DFT results

Task: estimate the RPBE//r2SCAN+rVV10 result for the reaction Zn* + 2 HCl(g) + 2 NMe3(g) → Zn vacancy holding 2 H + ZnCl2(NMe3)2(g) at a top Zn atom (originally bonded to 3 O) on bare wurtzite ZnO(10-10) (1.34 nm² cell) (remark: not checked against measurements).
Answer: net reaction energy per atom removed -2.54 eV